Computed values

## interstitial H in a-InGaZnO₄ at a reduced density of 5.24 g/cm³, 168-atom supercell, sample 1
HSE06 results
remark: a learned potential made the glass; not checked against measurements; the RPA puts such levels lower in energy
E_CBM − ε(+1/-1) for the lowest-energy site at each q (hydride only at q = -1): -0.36 eV
+1/-1 transition level depth below the conduction band edge, from the global-minimum site of each charge state: -0.01 eV